Calculated properties

We ran PBEsol on ScRu6P4 in P-6m2 and found that its cell volume per atom is 13 Å3/atom. When ordered Mg$_{0.25}$Cd$_{0.75}$Se$_{0.25}$Te$_{0.5}$S$_{0.25}$ in No. 6 is calculated with r2SCAN, the cell volume per atom is 30 Å3/atom.